Simulation summary

Calculations on interstitial H in amorphous In2O3 (in cells of 150 atoms) (150-atom sample no. 4) with DD-PBE0 + transition-state theory with r²SCAN prefactors (remark: a learned potential made the glass; the activation energy is too high, to judge by measurements on In-Ga-Zn oxides) yield a log₁₀ D_q (cm² s⁻¹), q = +1, at 100 °C of -17.7, a log₁₀ D_q (cm² s⁻¹), q = +1, at 200 °C of -14.2, a log₁₀ D_q (cm² s⁻¹), q = +1, at 300 °C of -12.0 and a log₁₀ D_q (cm² s⁻¹), q = +1, at 400 °C of -10.5.
Calculations on H_i defect in amorphous In-Al-Zn oxide, cation ratio In:Al:Zn = 3:1:2 (154-atom cell, configuration 3) with HISS + transition-state theory with r²SCAN prefactors (remark: a learned potential made the glass; the activation energy is too high, to judge by measurements on In-Ga-Zn oxides) yield a log₁₀ D_q (cm² s⁻¹), q = +1, at 100 °C of -22.1, a log₁₀ D_q (cm² s⁻¹), q = +1, at 200 °C of -17.5, a log₁₀ D_q (cm² s⁻¹), q = +1, at 300 °C of -14.5 and a log₁₀ D_q (cm² s⁻¹), q = +1, at 400 °C of -12.4.
Calculations on an O vacancy in amorphous In-Ga-Zn oxide (In:Ga:Zn = 1:2:1) (171-atom sample no. 3) with HISS + transition-state theory with r²SCAN prefactors (remark: a learned potential made the glass; not checked against measurements; corrected for the glass's own relaxation) yield a log10 of the defect diffusion coefficient in cm²/s at 100 °C, with the Fermi level at the CBM and trapping at charge 0 of -30.0, a log10 of the defect diffusion coefficient in cm²/s at 200 °C, with the Fermi level at the CBM and trapping at charge 0 of -24.2, a log10 of the defect diffusion coefficient in cm²/s at 300 °C, with the Fermi level at the CBM and trapping at charge 0 of -20.5 and a log10 of the defect diffusion coefficient in cm²/s at 400 °C, with the Fermi level at the CBM and trapping at charge 0 of -17.9.
With HISS + transition-state theory with r²SCAN prefactors, we obtain for amorphous indium zinc oxide (In:Zn = 1:3 in atomic ratio) with interstitial hydrogen (average over samples) (remark: a learned potential made the glass; the activation energy is too high, to judge by measurements) a log10 of the defect diffusion coefficient in cm²/s at 100 °C, with the Fermi level at the CBM and trapping at charge -1 of -18.9.
With HSE06 + transition-state theory with r²SCAN prefactors, we obtain for H_i defect in amorphous In-W-Zn oxide, cation ratio In:W:Zn = 3:1:2 (average over samples) (remark: a learned potential made the glass; the activation energy is too high, to judge by measurements on In-Ga-Zn oxides) a log₁₀ D_q (cm² s⁻¹), q = +1, at 100 °C of -17.7, a log₁₀ D_q (cm² s⁻¹), q = +1, at 200 °C of -14.3, a log₁₀ D_q (cm² s⁻¹), q = +1, at 300 °C of -12.1 and a log₁₀ D_q (cm² s⁻¹), q = +1, at 400 °C of -10.6.
Calculations on an O vacancy in amorphous In-Zn oxide (In:Zn = 1:1) (162-atom sample no. 5) with r²SCAN + transition-state theory (remark: a learned potential made the glass; not checked against measurements; corrected for the glass's own relaxation) yield a log₁₀ D_q (cm² s⁻¹), q = +2, at 100 °C of -17.3 and a log₁₀ D_q (cm² s⁻¹), q = +2, at 200 °C of -14.2.